DFT results

| formula | system | theory | kinetic energy of Mo along the surface normal at t = 12.8 fs [eV] | kinetic energy of Mo along the surface normal at t = 23.74 fs [eV] | kinetic energy of Mo along the surface normal at t = 38.67 fs [eV] | kinetic energy of Mo along the surface normal at t = 52.04 fs [eV] | kinetic energy of Mo along the surface normal at t = 69.43 fs [eV] | kinetic energy of Mo along the surface normal at t = 88.99 fs [eV] |
|---|---|---|---|---|---|---|---|---|
| initially bare Mo(100), then modified (added S: 10.1 per nm²) | recoil ejection of Mo from the surface, kick along the outward normal to the Mo atom, which has 9 Mo-Mo and 4 Mo-S bonds to the surface and lies 1.56 Å below the highest atom, 0.79 nm² cell at 0 K, one trajectory after a recoil of 11.1 eV | r²SCAN molecular dynamics | 9.38 | 7.13 | 5.85 | 5.17 | 4.19 | 3.25 |